Calculated properties

PBEsol gives the (11-20) surface of MgHgZn2S4 (R3m) (7.8 Å film) an EA of 3.97 eV. N12 predicts that a neutral tellurium antisite on the selenium site (Te(Se)) in a sheet of ordered WSe₀.₅Te₁.₅ (calculated in a cell of 36 atoms) has a D(E) averaged from about 0.4 eV below to about 0.4 eV above EF of 0.230 states/eV per atom. HSE06 predicts that a (110) film of Zr2NbAg (about 7 Å thick, with Li for the outermost Ag) has a calculated E_gap of 0.00 eV. rev-vdW-DF2 gives a neutral Au-on-Sc antisite (site 2 of 2) in ScAuGa (P-6m2) (36-atom cell) a D(E) averaged from about 0.4 eV below to about 0.4 eV above EF of 0.506 states/eV per atom. CAM-B3LYP gives Mg1 Sb1 Se3 (R-3) a strong-absorption edge at α = 10 × 10⁴ cm⁻¹ of 4.751 eV, a spectral reflectance at 589 nm of 17.50 %, a refractive index n (λ = 589 nm) of 2.438, an imaginary refractive index (589 nm) of 0.000, a refractive index n (λ = 193 nm) of 2.675 and an imaginary refractive index (193 nm) of 0.770. PBEsol predicts that Ac1 H1 O2 (P2₁) has a volume per atom of 14.1 Å³ per atom. PBEsol gives mercury replacing zinc (Hg(Zn)) (site 1 of 2) in ordered Cd₀.₂Zn₀.₈O (I-4m2) (substitution level 1/20) a ΔE_sub of 2.66 eV. HISS gives the Al2 La4 Zn1(10-11) surface (R-3m) (13.4 Å thick film) a D(E) averaged from about 0.2 eV below to about 0.2 eV above EF of 0.751 states/eV per atom.